Simulation summary

formula	case	theory	remark	H-Si ICOHP (avg.), added H attached to 1 Si [eV]	mean H-Si bond order (ICOBI) for added H bonded to 1 Si
Si(111), with one H on each top Si atom, after adsorbing 10.4 H per nm²	1.15 nm² cell	r2SCAN+rVV10	a rebuilt layer, which a real surface needn't reach; from a provisional projection	-6.03	0.94